DFT results

r2SCAN-L predicts that monoclinic ordered Ge2.75Si0.25C (#6) has a calculated HOMO-LUMO gap of 0.000 eV.
WC gives tetragonal CrLi2NaO4 (100) (#121) (10.0 Å film) a net magnetization of 0.1 μ_B/atom.
DFT-LDA predicts that the neutral Al vacancy (next to 6 Al, 4 Pt and 4 Ru) in tetragonal Al4Pt2RhRu (#99) (32-atom cell) has a mean density of states in a window of roughly ±0.4 eV centred on E_F of 0.362 states/eV per atom.
DFT (PBEsol) predicts that tetragonal Co5Pd (110) (#123) (3.6 Å film) has a mean density of states in a window of roughly ±0.2 eV centred on E_F of 1.168 states/eV per atom, a near-E_F spin polarization of -76.58 % and a highest spin magnetic moment among all atomic sites of 1.903 μ_B.
r2SCAN meta-GGA predicts that ScRhSi3 (Cmmm) has an a of 3.928 Å, a b-axis lattice constant of 21.52 Å, a c of 3.907 Å, a volumetric mass density of 4.668 g/cm^3, a nearest-neighbor distance averaged over all atoms of 2.437 Å and a shortest interatomic contact of 2.292 Å.
HSE06 hybrid DFT gives tetragonal AlTi2W (110) (#123) (6.8 Å film) (remark: doubtful: it includes the strain energy of another functional's geometry) a surface energy γ of 2.6 J/m^2.
r2SCAN meta-GGA predicts that tetragonal Co8Ga (001) (#139) (5.2 Å film) has a mean density of states in a window of roughly ±0.2 eV centred on E_F of 0.545 states/eV per atom, a near-E_F spin polarization of -47.28 % and a highest spin magnetic moment among all atomic sites of 1.990 μ_B.
DFT (PBEsol) predicts that monoclinic Ag2RhSr4 (110) (#12) (13.2 Å film) has a mean density of states in a window of roughly ±0.2 eV centred on E_F of 0.677 states/eV per atom.
rVV10 gives a substitutional Te impurity at the Sn site in 4H-S2Sn (1 in 18) a substitution energy of 1.4 eV.
r2SCAN+rVV10 gives the neutral Ca vacancy in monoclinic Ca2Cr3O8 (#12) (26-atom cell) a near-E_F spin polarization of 100 %, a net spin magnetization integrated over the cell of 10 μ_B and a highest spin magnetic moment among all atomic sites of 1.867 μ_B.
DFT (PBEsol) predicts that trigonal Ba3O9Ru2Zn (#164) has a formation energy of -1.9 eV/atom.
DFT (PBEsol) predicts that rhombohedral IrSrZn2 (#160) (remark: doubtful) has a mean density of states in a window of roughly ±0.4 eV centred on E_F of 0.457 states/eV per atom.
HSE06 hybrid DFT gives the (100) surface of Co5NiAl6 (P2/m) (6.0 Å film) a calculated bandgap energy of 0.0 eV.
HSE06 hybrid DFT gives orthorhombic CoZr4 (010) (#72) (6.3 Å film) a mean density of states in a window of roughly ±0.2 eV centred on E_F of 1.073 states/eV per atom.
DFT (PBEsol) gives Tl2PdCuF6 (I4/mmm) a mean density of states in a window of roughly ±0.4 eV centred on E_F of 0.294 states/eV per atom.
MACE-MPA-0 (machine-learned potential) gives orthorhombic AuInLa3Mg2Pt2 (010) (#38) (13.2 Å film) a surface energy γ of 0.9 J/m^2.
r2SCAN+D3(BJ)-ATM predicts that orthorhombic Ga4Sr3 (#71) has a mean density of states in a window of roughly ±0.2 eV centred on E_F of 0.610 states/eV per atom.
HSE06 hybrid DFT predicts that a substitutional Ag impurity at the Mn site in triclinic BiMnO5V (#1) (1 in 4) has a substitution energy of 3.9 eV.
SevenNet-l3i5 (machine-learned potential) gives the neutral N vacancy (site 4 of 6) in orthorhombic N6NbTi3Zr2 (#25) (48-atom cell, from the pure elements) a formation energy of 2.7 eV.
rVV10 predicts that a neutral Al vacancy in CrAlSe3 (Cmc21) (30-atom cell, from the pure elements) has a formation energy of 3.5 eV.
PET-OMat-S (machine-learned potential) gives the neutral Ge vacancy in tetragonal Ge2SnYb2 (#127) (30-atom cell, from the pure elements) a formation energy of 1.1 eV.
HSE06+D3 gives monoclinic AlGaIn4Se4Te2 (#8) a volumetric mass density of 5.107 g/cm^3, a nearest-neighbor distance averaged over all atoms of 2.618 Å, an a of 20.98 Å, a b-axis lattice constant of 4.034 Å, a c of 8.980 Å and a cell angle beta (conventional cell) of 105.4 °.
r2SCAN meta-GGA gives a substitutional Ga impurity at the Si site (site 4 of 8) in monoclinic CGe7Si8 (#6) (6.25% Ga) a mean density of states in a window of roughly ±0.4 eV centred on E_F of 0.125 states/eV per atom.
HSE06 hybrid DFT predicts that rhombohedral Se3Ti2 (10-11) (#167) (7.8 Å film) has an E_vac − E_VBM of 5.0 eV.
DFT (PBEsol) gives Se substituting for P (site 1 of 2) in Sc4P3Te (P63/mmc) (1 in 18) a substitution energy of -0.6 eV.
rev-vdW-DF2 predicts that the neutral Zr vacancy in trigonal C2S2Ti3Zr (#156) (32-atom cell) has a mean density of states in a window of roughly ±0.4 eV centred on E_F of 0.336 states/eV per atom.
HSE06 hybrid DFT gives hexagonal SeTi (11-20) (#187) (6.7 Å film) an E_vac − E_VBM of 3.9 eV.
DFT (PBEsol) predicts that trigonal MgO6Sc2Sn (#164) has a mean atomic volume of 12 Å³/atom.
r2SCAN meta-GGA predicts that tetragonal TaTi (101) (#123) (10.3 Å film) has a work function φ of 3.4 eV.
HSE06+D3(BJ) predicts that a substitutional As impurity at the Se site in triclinic CaCu2O4Sb2Se2 (#2) (1 in 8) (remark: doubtful: this method may have relaxed the cell to another structure than the given one) has a mean density of states in a window of roughly ±0.4 eV centred on E_F of 0.223 states/eV per atom.
r2SCAN meta-GGA predicts that a neutral La-on-Ga antisite defect (12-fold site) in monoclinic Ga9La3Mg2 (#12) (28-atom cell) has an average outward displacement of the defect's nearest neighbors of 0.118 Å and a displacement d_max of the most displaced host atom of 0.222 Å.
HSE12s gives monoclinic AsNSr2Zn (100) (#11) (13.0 Å film) a calculated smallest direct gap of 1.027 eV.